DFT results

SnLa2 (Pnma) by r²SCAN → electronic density of states N(EF) with SO coupling 0.74 per eV per atom